First-principles data

## interstitial O in a stack of monoclinic HfO2(001) between TiN(111) electrodes, 3.5 Å inside the electrode from interface 1, 6.3×10¹³ per cm²
PBEsol results
remark: one site in one model; the defect moves or rebonds away from this site; only metastable here; not checked against measurements
formation energy at the electrode's Fermi level (against O2 molecules): -0.16 eV